one Mo adatom on 0.25 ML I/Cu(111) by r2SCAN+rVV10 (remark: the adatom is only metastable, as it can enter the surface; the adatom is metastable, as it's lower once it enters or rearranges the surface; the added element's arrangement is assumed) → nearest Cu neighbor distance at the minimum-energy binding site 2.46 Å, adsorption height at the most stable site, measured from the clean surface's topmost atom -0.16 Å, Bader charge at the preferred adsorption site 0.80 e, magnitude of the Hirshfeld atomic spin population N↑ − N↓ of the adatom at the minimum-energy site 3.03 μ_B
α-cristobalite SiO2(101) with 4.9 single silanols per nm², C atom (in C9H24N3O3Zr; bonded to 3 H and N; one of 3 alike) of the adsorbed product of the step O-Zr(NEtMe)3* + O3 → O-Zr(NEtMe)2(NMeCHMe-OOOH)* (earlier: Zr(NEtMe)4 binds at O-H and loses NEtMe as HNEtMe), coverage 0.61 per nm² by r2SCAN+rVV10 (remark: the product may have lower forms) → shortest C–H bond length 1.09 Å, longest C–H bond 1.10 Å, interatomic distance between bonded C and N atoms 1.46 Å, perpendicular height above the outermost heavy atom of the adsorbate-free substrate 3.8 Å
alpha-Al2O3 [R-3c], La on Al's site next to interstitial O, charge +2, spin 1, about C1 symmetry, nucleus: O with 3 Al at 1.85 to 1.94 Å, 1 O at 2.10 Å and 1 La at 2.25 Å, 2.1 Å from the atom with the most spin by HSE06 → p-projected spin magnetization within the atom's PAW sphere 0.295 electrons
N₂TaTi [I4₁/amd], F diffusing interstitially, in the slowest direction, nearly isotropic by r2SCAN+rVV10 + harmonic transition-state theory on rescaled r2SCAN geometries and vibrations (remark: not checked against measurements; the real crystal is probably full of vacancies, unlike this ideal one; most of the impurity would be trapped at vacancies, so a measured diffusivity would be lower) → log10 of the diffusion coefficient in m²/s at 100 °C -20.8, log10 of the diffusion coefficient in m²/s at 400 °C -14.5, log10 of the diffusion coefficient in m²/s at 800 °C -11.8, diffusion Ea (local Arrhenius slope, 400 °C) 1.01 eV, common logarithm of the diffusion frequency factor D₀ in m²/s at 400 °C -7.0